Simulation summary

| formula | space group | case | method | remark | calculated bandgap [eV] |
|---|---|---|---|---|---|
| NiAs-type niobium monosulfide(10-10) surface | - | 8.5 Å slab | r2SCAN | - | 0.00 |
| PbIr | No. 63 | - | r²SCAN-L | - | 0.00 |
| AlAuNb(11-20) surface | No. 187 | 13.1 Å slab | MS-B86bl | - | 0.00 |
| PtCo5Mn6(0 0 1) surface | No. 71 | 12.1 Å slab | r2SCAN | - | 0.00 |
| Ag2SrTe2(0 0 1) surface | No. 15 | 6.8 Å slab | PBEsol | - | 0.84 |
| Au5Ta(0 1 0) surface | No. 38 | 5.6 Å slab | HSE06 | - | 0.00 |
| Rh3W | No. 139 | - | HSE06 | - | 0.00 |
| GaAlIn6Sb8 | No. 38 | - | MS2 | doubtful: the gap is so narrow that the bands may be crossed or inverted | 0.10 |